Computed values

| Compound | Space group | System | Functional | Remark | Result |
|---|---|---|---|---|---|
| hexagonal wurtzite GaN with 2.08% anion-site As doping | - | single-domain configuration, supercell of Ga$_{48}$N$_{47}$As, σ$_{ij}$ = 0 for all components | r2SCAN+rVV10 | not checked against measurements | elastic stiffness constant C$_{11}$ 355 GPa; elastic stiffness constant C$_{12}$ 133 GPa; elastic stiffness constant C$_{13}$ 95 GPa; elastic stiffness constant C$_{33}$ 394 GPa; elastic stiffness constant C$_{44}$ 94 GPa |
| clean surface of InGaZnO$_{4}$ in the amorphous phase | - | surface Zn atom (bonded to 3 O, and to Cl of the adsorbate; 1.6 Å below the adsorbate-free surface's top heavy atom; one of 2 alike) beside reacted MoO2Cl2 (split into ClMoO2 (on Ga and O) and Cl (on Zn)), adsorbed at an areal density of 0.86/nm² | r2SCAN+rVV10 | one small patch, and a learned potential made the glass; other products may be lower | shortest Zn–O bond length 1.90 angstrom; d$_{max}$(Zn–O) 2.04 angstrom; Zn–Cl bond length to the adsorbate 2.28 angstrom |
| F/α-cristobalite SiO$_{2}$(101) at a coverage of 4.9 nm⁻² | - | etch step (*O)SiF3 + HF(g) + HF(g) → *OH + HF(g) + SiF4(g) (HF breaking the last Si-O back bond, with a second HF as the proton's relay; once the site has reacted with 2 HF), simulation cell of 1.63 nm² | rev-vdW-DF2//r2SCAN+rVV10 | r2SCAN+rVV10 missed its lab check on barriers; a lower adsorbed state, with the proton already passed, may exist | E(TS) − E(adsorbed reactants) 1.29 eV |
| nitrogen-on-oxygen substitutional defect in amorphous indium-gallium-zinc oxide (In:Ga:Zn molar ratio of 2:3:1) | - | charge +1, as N bonded to an O, with O bonded to Zn at 1.96 Å, In at 2.42 Å, and N bonded to Ga at 1.90 Å, Zn at 1.96 Å, In at 2.21 Å | r²SCAN | a learned potential made the glass | length of the O–N bond 1.501 angstrom; highest harmonic vibrational frequency of the defect atoms (host fixed) 818 1/cm; Bader charge of that O -0.89 e; Bader charge of that N -0.90 e |
| product-side complex on the gas-phase silylation pathway from SiH$_{3}$N(CH$_{3}$)$_{2}$ + SiH$_{2}$Cl$_{2}$ to SiH$_{3}$SiHCl$_{2}$ + HN(CH$_{3}$)$_{2}$ | - | singlet spin state | PBE0-D3(BJ)//ωB97X-D3(BJ) | not checked against measurements | ΔH_298 with respect to the isolated reactants 4.6 kJ mol⁻¹ |
| Zn atom dissolved interstitially in amorphous Al$_{3}$O$_{3}$N | - | charge state q = 0, lowest-energy site per supercell, averaged over supercells | r²SCAN | a learned potential made the glass | Zn Bader charge -0.01 e; total spin moment M$_{tot}$ 0 μB |
| polar orthorhombic (Pca21) HfO2 with Sm on 6.25% of the cation sites and compensating vacancies on 1.56% of the O sites | - | stress-free, one quasi-random Hf30Sm2O63 cell, single domain, axis 1 the long one and 3 along the polarization as counted from fluorite | r2SCAN+rVV10 | not checked against measurements | piezoelectric modulus e$_{33}$ -1.47 C m⁻²; piezoelectric modulus e$_{31}$ -1.48 C m⁻²; piezoelectric modulus e$_{32}$ -1.49 C m⁻²; piezoelectric modulus e$_{15}$ -0.22 C m⁻²; piezoelectric modulus e$_{24}$ 0.60 C m⁻² |
| CCHCHCHC(C)CHC adsorbed on Ru(0001) precovered with 3.9 CO per nm² | - | 1.02 nm² cell | rev-vdW-DF2 | - | d(C_ads–Ru_surf), shortest 1.97 angstrom; longest carbon-carbon bond length in the adsorbate 1.48 angstrom |
| hydroxyl-covered monoclinic ZrO$_{2}$(-111) with a bridging OH density of 4.5 × 10¹⁴ cm⁻² | - | Cl atom (in ClF; bonded to F, and to 2 O of the surface) of reacted ClF3 (split into ClF (on O) and 2 × F (on Zr)), adsorbed at an areal density of 0.75/nm² | PBEsol ΔSCF on r2SCAN+rVV10 geometries | not checked against measurements; other products may be lower; less sure, as electrons probably drifted into a level that the hole pulls down | E$_{B}$(Cl 2p3/2) − E$_{B}$(Cl 2p3/2 of Cl bonded to 3 F in gas-phase ClF$_{3}$) -4.81 eV |
| AlN | P6$_{3}$mc | edge-type threading dislocation, Burgers vector 1/3⟨11-20⟩, line along [0001], glide plane (1-100), core structure: 5/7 ring, dipole array with cores 18 Å apart | r²SCAN | this method missed its lab check; depends a little on where the elastic correction puts the line; microscopy shows another core structure; its two lowest structures tie in other cells; the structures' cores lie at unlike spacings | relative core energy ΔE$_{core}$ (vs the r2SCAN ground-state core) 0.317 eV/Å |
| amorphous multicomponent oxide with In, Ga and Zn cations in a mole ratio of 3:1:2 | - | In atom (bonded to 5 O; to 6 O without the defect; 2.65 Å from the defect) at an O vacancy (charge +2; the missing O was bonded to 1 In, 1 Ga and 2 Zn; nearest metals Zn at 2.3 Å, In at 2.7 Å, Zn at 2.7 Å, Ga at 2.9 Å and Ga at 3.3 Å) | HSE06 on r2SCAN geometries | such values missed their lab check, which had only other elements; a learned potential made the glass | ¹¹⁵In NQCC (C_Q) 236 MHz |
| HBr-adsorbed a-HfO$_{2}$ (10.0 HBr/nm², initially bare surface) | - | removal of one surface atom as H2O(g), surface area of 1.20 nm² per cell | r2SCAN+rVV10 | not checked against measurements; a rebuilt layer, which a real surface needn't reach; an upper bound; one patch of a glass that a learned potential made | lowest removal energy found among the sites, with any ligands supplied by the surface 1.13 eV |
| Zr–O bond cleavage by HF in the zirconium silicate cluster model Zr(OH)$_{3}$-OSi(OH)$_{3}$ in aqueous solution | - | 3 additional explicit waters, etchant concentration 1 mol/L, via initial coordination of the entering group to the metal | ωB97M-V/SMD//B3LYP-D4 | this method missed its lab check; the metal has fewer neighbors than in many solids, so may react far more easily than its film; the metal may hold too few waters; ωB97M-V's barriers on metals are below measured ones; forms with a further bridge, which can be much lower, were left out | Gibbs free energy barrier at 25 °C (largest rise from the reactants or any preceding minimum) 56.2 kJ mol⁻¹; log10(k$_{Eyring}$/s⁻¹) per bond at 25 °C with 1 mol/L etchant 2.9 |
| zinc-blende Si$_{0.5}$Ge$_{0.5}$ | F-43m | vacant Ge site next to F at an interstitial site ($\mathrm{Va_{Ge}}$–$\mathrm{F_{i}}$), ordered alloy, q = -1, S = 1, approximately Cs symmetry | r2SCAN on HSE06 geometries | - | summed spin population Σρ(F) 0.05 electrons; summed spin population Σρ(Ge) 1.29 electrons; summed spin population Σρ(Si) 0.66 electrons |
| gas-phase ion-pair process e⁻ + In(NCO)$_{3}$ → In(NCO)$_{2}$⁺ + NCO⁻ + e⁻ | - | - | PBE0-D3(BJ)//ωB97X-D3(BJ) | not checked against measurements | 0 K thermochemical limit for the reaction 8.15 eV |
| fluorinated silica glass (SiOF) at 7 at.% F (simulated as Si$_{36}$F$_{8}$O$_{68}$) | - | reaction Si-F + HF → Si-F + HF of one molecule with one Si-F bond, single 1.58 Å bond chosen as typical, d(Si–F) = 1.58 Å and d(Si–O) = 1.60, 1.61, 1.61 Å at the attacked Si, leaving F coordinated to 1 Si | rev-vdW-DF2 on r2SCAN+rVV10 geometries | barely checked against measurements; the glass is a bond-switching model; probably about 0.2 eV too low, to judge by coupled cluster on molecules | saddle-point energy (isolated molecule + pristine glass taken as zero) 1.15 eV; reaction barrier measured from the molecule's most stable state beside the bond 1.50 eV |
| RhSi | Pnma | B diffusing interstitially, ∥ [100] (fastest axis), P_B$_{2}$H$_{6}$ = P_H$_{2}$ = 1 bar, dilute behavior assumed, formation of compound phases excluded | RPBE + harmonic transition-state theory on rescaled r2SCAN geometries and vibrations | not checked against measurements | log10 P (permeability in atoms/m/s, T = 100 °C) -1.4; log10 P (permeability in atoms/m/s, T = 400 °C) 11.5 |
| polar Pca2₁ HfO$_{2}$ containing Er on 12.5% of cation sites together with compensating O-site vacancies on 3.12% of O sites | - | no applied stress, one quasirandom Hf$_{28}$Er$_{4}$O$_{62}$ supercell, lowest-energy route found for polarity inversion of 32 f.u., path unconstrained | DFT-LDA | not checked against measurements; its saddle is one of uniform reversal | barrier height for polarization switching 30.9 meV per formula unit |
| wz-Al$_{0.67}$Sc$_{0.33}$N with a cation-site Y concentration of 8.33% | - | (0001)-oriented film at -2% biaxial strain, single Al$_{28}$Sc$_{16}$Y$_{4}$N$_{48}$ special quasirandom structure, monodomain | GGA-PBEsol | not checked against measurements | piezoelectric modulus e$_{33}$ 2.13 C m⁻²; piezoelectric modulus e$_{31}$ -0.72 C m⁻²; piezoelectric modulus e$_{15}$ -0.44 C m⁻²; effective thin-film piezoelectric coefficient e$_{31}$,f -2.01 C m⁻² |
| gas-phase reaction AlCl2(StBu) → AlCl2 + StBu | - | - | a collision-limit estimate on CCSD(T)//PBE0-D3(BJ) | not checked against measurements | maximum possible log10 k∞ at 200 °C, k∞ in s⁻¹ -21.6; maximum possible log10 k∞ at 300 °C, k∞ in s⁻¹ -14.4; maximum possible log10 k∞ at 400 °C, k∞ in s⁻¹ -9.4 |
| gaseous GeCl2(OMe2) | - | name: dichloro(dimethyl ether)germanium | binary-encounter-Bethe (BEB) theory on Hartree-Fock orbitals with an ωB97M-V threshold | not checked against measurements | maximum of the total ionization cross section σ$_{ion}$(E) for electron collisions 16.5 Å²; electron kinetic energy at the ionisation cross-section peak (E$_{peak}$) 72 eV |
| bare Rh(111) | - | surface Rh atom (bonded to 9 Rh, and to C and Al of the adsorbate; 0.2 Å above the adsorbate-free surface's top heavy atom; one of 2 alike) beside intact adsorbed AlMe3, coverage 1.01 per nm² | r2SCAN ΔSCF on r2SCAN+rVV10 geometries | its lab check passed, but had no case like this | rhodium 3d5/2 electron binding energy below the Fermi level after calibration against a single experimental peak 307.21 eV; Rh 3d5/2 binding energy shift relative to the substrate peak -0.01 eV; ΔBE_initial(Rh 3d5/2) vs. substrate peak -0.30 eV; final-state term of ΔE$_{B}$(Rh 3d5/2) relative to the substrate peak 0.29 eV |
| P_Ti in TiSi$_{2}$(111) (C54 phase, Si-terminated, site depth 1.8 Å) | - | c > b > a cell setting, P does not stay on the site when relaxed | rev-vdW-DF2 | this method missed its lab check on pure metals; the clean surface is partly reconstructed; metastable, as the impurity lies lower away from the site | energy change on replacing one titanium atom with phosphorus drawn from gaseous PH$_{3}$ less 3/2 H$_{2}$, the removed atom going to solid titanium 2.80 eV; energy change on moving the impurity to this site from an equivalent site 4.7 Å below the surface -0.78 eV |
| cubic GaP | - | gallium–phosphorus divacancy ($\mathrm{Va_{Ga}}$–$\mathrm{Va_{P}}$), charge state +2, S = 1, approximately Cs symmetry | HSE | such values missed their lab check; not corrected for spin contamination; values under 150 MHz may be the supercell's | axial ZFS D$_{SS}$ from the spin-spin interaction alone 832 MHz; magnitude of the spin-spin contribution to the fine-structure parameter E 122 MHz |
| bare Mo(110) slab | - | reaction NMe3 → C3H8N* + H* (by C-H scission; NMe3 = trimethylamine), 1.12 nm² surface unit cell, gas-phase pressure of 10 Pa | transition-state theory on rev-vdW-DF2//r2SCAN+rVV10 | this method missed its lab check on sticking probabilities | Arrhenius activation energy for reaction from the adsorbed state (250 °C) 0.43 eV; log k (base 10, k in s⁻¹) for the surface reaction from the adsorbed state at 250 °C 8.3; log10 k$_{r}$ (reverse reaction, k$_{r}$ in s⁻¹) at 250 °C 0.7; log10 of the reaction probability at 250 °C 0.0 |
| formation of the ReI$_{4}$⁺/I⁻ ion pair in electron collisions with free ReI$_{5}$ molecules | - | - | B2GP-PLYP-D3(BJ)//ωB97X-D3(BJ) | not checked against measurements | 0 K thermochemical limit for the reaction 5.95 eV |
| TaSi$_{2}$ deposited by thermal ALD on Si-terminated TaSi$_{2}$(10-12) with sequential exposures to CpTa(CO)4 and then SiH$_{3}$N(CH$_{3}$)$_{2}$ | - | doses: 10 Pa for 2 s then 100 Pa for 10 s, with 5 s purges | a mean-field microkinetic model on rev-vdW-DF2 (worse than guessing on published processes) | this model missed its lab check; the model has no sink for the precursor's carbon, so any that stays limits growth; saturation is unsure, as dense layers rebuild the surface; no growth of TaSi2, with solid SiC favoured; that may be false, as this functional puts deposition too far uphill | net growth per cycle (GPC) of Si at 400 °C 0.00 atoms/nm²; net growth per cycle (GPC) of Ta at 400 °C 0.00 atoms/nm² |
| wurtzite ZnO | P63mc | Ni on Zn's site, charge +1, spin 3/2, about C3v symmetry, nucleus: Ni with 4 O at 1.86 to 1.87 Å, part of the defect and with the most spin | DD-PBE0 on HSE06 geometries | - | N↑ − N↓ in the atom's Voronoi cell 2.098 electrons |
| NiAl(110) with 4.3 Cl per nm² on its terrace | - | etch step *AlCl2 + *Cl → AlCl3(g) (the Al is an adatom, and takes Cl from the terrace), surface area of 0.92 nm² per cell | r2SCAN+rVV10 | - | Bader charge of the reacting Ni atom at the transition state -1.83 e; Bader charge of the reacting Al atom at the transition state 2.13 e; Bader charge of the reacting Cl atom at the transition state -0.81 e |
| amorphous multicomponent oxide with In, Ga and Zn cations in a mole ratio of 10:1:1 | - | O atom (bonded to 3 In; to 4 In without the defect; 2.26 Å from the defect) at an O vacancy (charge +2; the missing O was bonded to 3 In and 1 Zn; nearest metals Zn at 2.1 Å, In at 2.2 Å, In at 2.3 Å, In at 2.3 Å and Ga at 3.4 Å) | r²SCAN | not checked against measurements; a learned potential made the glass; without the cell's charged background, about 0.2 eV higher per unit of positive charge; with the core hole its sign may differ | initial-state O 1s core-level binding energy shift relative to the O average in the defect-free film 0.24 eV; initial-state ΔBE(O 1s) vs. the same atom without the defect 0.21 eV |
| Hg | Im-3m | r2SCAN structure | PBEsol + Boltzmann transport with a constant mean free path | not checked against measurements; the lattice has imaginary phonons at 295 K in one or more functionals | transverse Lorentz-force magnetoresistance Δρ/ρ (mean over three axes, B × MFP = 100 T nm) 0.88 %; transverse Lorentz-force magnetoresistance Δρ/ρ (mean over three axes, B × MFP = 1000 T nm) 38 %; orbital contribution to the longitudinal magnetoresistance at Bλ = 100 T nm, averaged over x, y and z 0.39 %; orbital contribution to the longitudinal magnetoresistance at Bλ = 1000 T nm, averaged over x, y and z 15 % |
| GePtSc | Pnma | at the r2SCAN equilibrium geometry, lattice constants ordered b < a < c | r2SCAN + SOC + Boltzmann transport with a constant mean free path | not checked against measurements | transverse Lorentz-force magnetoresistance Δρ/ρ (mean over three axes, B × MFP = 100 T nm) 3.0 %; transverse Lorentz-force magnetoresistance Δρ/ρ (mean over three axes, B × MFP = 1000 T nm) 70 %; orbital contribution to the longitudinal magnetoresistance at Bλ = 100 T nm, averaged over x, y and z 0.96 %; orbital contribution to the longitudinal magnetoresistance at Bλ = 1000 T nm, averaged over x, y and z 16 % |